compound; space group; system; functional; remark; result
monoclinic ZnAu2SiS3Te; #8; -; PBEsol; -; formation energy -0.24 eV/atom
IrCu5; P4/mmm; -; r²SCAN; doubtful; lattice constant c 10.56 Å
MnAu6Ag2; C2/m; -2.4% biaxial strain in the (100) plane; HSE06; -; calculated band gap 0.00 eV
MgZn4SSe4; I-4m2; on the lattice of CdZn4SSe4; GAM; -; calculated smallest direct gap 1.465 eV
IrCu2Ni; I4/mmm; -0.8% biaxial strain in the (100) plane; PBEsol; -; volume 11.9 Å³/atom
orthorhombic PdMnP; #59; ++−− spin pattern; r²SCAN; -; magnetic moment 0.00 μB/atom
orthorhombic Pb3Sn3C4Ge2; #25; [100] axis strained by -3%, remaining dimensions unchanged; r²SCAN; doubtful; energy relative to the unstrained cell 9.700 meV/atom
cubic WCrPb2O6; #225; uniaxial strain ∥ [110]: +1.6%; CHGNet 0.3.0 (machine-learned potential); -; volume 13.1 Å³/atom